First-principles data

ordered AuBr0.5I0.5 in P-42_1m, no. 113; HSE06+D3(BJ) (remark: doubtful: it relaxed to a cell whose proportions differ from the given one's by over 8%); lowest zone-centre optic mode frequency (negative when imaginary): 23.81 cm^-1
HgAg2SiS4 in I-42m, no. 121; HISS+SOC; electron effective mass m*: 0.23 m_0
BaBi2Al2O7 in R32, +1.5% biaxial strain in the (0001) plane; HSE06 hybrid DFT; out-of-plane strain ε⊥ for the (0001) orientation: -0.887 %
TaBiCaBaO6 in R3, no. 146; r²SCAN+D3(BJ) (remark: doubtful); electron effective mass m*: 1.13 m_0
LiGdO2 in R-3m, no. 166; PBEsol+SOC; calculated energy gap: 2.47 eV
PbAg2S3 in Cmc2_1, no. 36; vdW-DF3-opt2 (remark: doubtful: the gap is so narrow that the bands may be crossed or inverted); calculated lowest direct band-gap energy E_dir: 0.064 eV
Ru3Co2Al5 in P4/mmm; mBEEF; V/N: 12.4 Å^3/atom
AlNiZr2 in Pmm2, no. 25; HISS; electronic DOS in a window of about ±0.2 eV centered on the Fermi energy: 0.572 states/eV per atom; mean magnitude of the group velocity on the Fermi surface: 3.145 10⁵ m/s
Na2K4AsP in P-6m2, no. 187; r2SCAN meta-GGA; lattice parameter along the a axis: 5.267 Å; lattice parameter c: 10.41 Å; D_calc: 2.046 g/cc; mean nearest-neighbor separation: 3.229 Å
AlRuSr2O6 in Fm-3m, no. 225; SCAN+rVV10 (remark: not the ground state); V/N: 11.3 Å^3/atom
CaI2 in R-3m; r²SCAN+D3(BJ); lowest zone-centre optic mode frequency (negative when imaginary): 71.14 cm^-1
TiGe in Pnma, no. 62; DFT (PBEsol); lowest zone-centre optic mode frequency (negative when imaginary): 109.1 cm^-1
Mn2Sr2OTe2F2 in I4/mmm, no. 139, -1.5% uniaxial strain along [110]; DFT (PBEsol); magnetic moment: 0.00 μB per atom
Ga3In2P3Se3 in Pmm2, no. 25; DFT (PBEsol); mh* (harmonic average over directions): 0.315 m_0; isotropic shear modulus μ (Hill approximation): 27.30 GPa; polycrystalline Young's modulus (Hill): 69.13 GPa; Poisson's ratio from the Hill-averaged bulk and shear moduli: 0.266; polycrystalline P-wave velocity: 4.193 km/s
KNa3N4Cl2 in Cm; PET-MAD-S 1.6 (machine-learned potential); bulk modulus B0: 24 GPa
ordered Sn0.5Ge1.5C in Cm, no. 8, at 2 GPa; r2SCAN meta-GGA; lattice parameter along the a axis: 11.90 Å; b: 3.310 Å; lattice parameter c: 5.357 Å; D_calc: 6.180 g/cc; mean nearest-neighbor separation: 1.897 Å; minimum first-shell coordination distance d_min of Ge: 2.012 Å